DFT results

Calculations on As$_{2}$SeS$_{2}$ (Cm) with r2SCAN yield a net magnetic moment μ of 0.00 μB per atom.